Simulation summary

Fe₂AgIn₃ [P4/mmm] was studied in optPBE-vdW, where its ΔE_f equals 0.3 eV atom⁻¹.
Nb₅Ir₄Pd [P4/mmm] was studied in optPBE-vdW, where its ΔE_f equals -0.5 eV atom⁻¹.
LaZnSn₂ [P2₁/m] was studied in DFT (r2SCAN) (remark: doubtful: it includes the strain energy of another functional's geometry), where its ΔE_f equals -0.5 eV atom⁻¹.
Cd₆SSeTe₄ [Cm] was studied in DFT (r2SCAN), where its ΔE_f equals -0.5 eV atom⁻¹.
Within optB86b-vdW, URuAl₅ [P4/mmm] (remark: not the ground state; doubtful: it includes the strain energy of another functional's geometry) is found to have a ΔE_f of -0.3 eV atom⁻¹.
full-Heusler TiFe2Ge [Fm-3m] was studied in DFT (LDA), where its ΔE_f equals -0.7 eV atom⁻¹.
LaMgPO [R-3m] was studied in mBEEF (remark: doubtful: it includes the strain energy of another functional's geometry), where its ΔE_f equals -2.3 eV atom⁻¹.
Within DFT-PBEsol, Ga₅N₃As₂ [I4/mmm] is found to have a ΔE_f of 0.2 eV atom⁻¹.